Computed values

1. Mn at the Σ19 (331)[1-10] symmetric tilt grain boundary in fcc Cu, substituted for Cu, areal solute concentration 3.59 atoms/nm²: r2SCAN min. Mn-Mn interatomic distance, d_min 2.53 Å, min. Mn-Cu interatomic distance, d_min 2.63 Å, net atomic charge of the Mn solute from Bader analysis 0.58 e, Δδ_n (normal expansion, relative to clean GB) 0.06 Å, magnetic moment of the Mn solute 3.87 Bohr magnetons